[DFT-HSE06] HfZrO4 [Pc], interstitial O, net spin 1 μB at charge -1 and 0 μB at charge -2 (remark: one charge is never the lowest (negative U); such values missed their lab check): emission width at 0 K (electron capture at charge -1) = 0.65 eV
[HISS] c-Si, substitutional tin paired with an interstitial carbon atom, M_tot = 1 μ_B at q = +1, M_tot = 0 μ_B at q = 0 (remark: such values missed their lab check): emission width at 0 K (electron capture at charge +1) = 0.16 eV, emission width at 0 K (hole capture at charge 0) = 0.15 eV
[DFT-r2SCAN] monoclinic HfO2 [P21/c], vacancy of Hf next to a vacancy of O, on the O site with 3 Hf neighbours at a mean 2.08 Å, net spin 0 μB at charge -2 and 1 μB at charge -3, in a metastable form at charge -2 (remark: the host also self-traps holes; such values missed their lab check): emission width at 0 K (hole capture at charge -3) = 0.50 eV
[HISS] 4H-SiC [P63mc, no. 186], carbon interstitial paired with an interstitial oxygen atom, total magnetization (μB): 0 for q = 0, 1 for q = -1, metastable minimum for q = 0 (remark: such values missed their lab check): emission width at 0 K (electron capture at charge 0) = 0.51 eV, emission width at 0 K (hole capture at charge -1) = 0.49 eV